Simulation summary

Calculations on Al4CoY in Cmcm with r²SCAN yield a resistivity times mean free path along worst axis of 42.9 ×10⁻¹⁶ Ω m².
With r²SCAN, we obtain for Sc4Ni2RhAu in R-3m a resistivity times mean free path along worst axis of 10.1 ×10⁻¹⁶ Ω m².
Calculations on SrCaPdGa in Amm2 with r²SCAN yield a resistivity times mean free path along worst axis of 43.1 ×10⁻¹⁶ Ω m².
Calculations on CeMgSn2 in I-42m with r²SCAN yield a resistivity times mean free path along worst axis of 87.6 ×10⁻¹⁶ Ω m² and a spin polarisation of current of 20 %.
With r²SCAN, we obtain for Al6FeSi2 in P-62m a resistivity times mean free path along worst axis of 35.0 ×10⁻¹⁶ Ω m².
Calculations on Sc3SeTe2 in C2/m with r²SCAN yield a resistivity times mean free path along worst axis of 71.3 ×10⁻¹⁶ Ω m².
With r²SCAN, we obtain for AsAu7Ba2 in P-4m2 a resistivity times mean free path along worst axis of 55.6 ×10⁻¹⁶ Ω m².
With r²SCAN+rVV10, we obtain for BaPdSb2 in Cmcm a resistivity times mean free path along worst axis of 66.8 ×10⁻¹⁶ Ω m².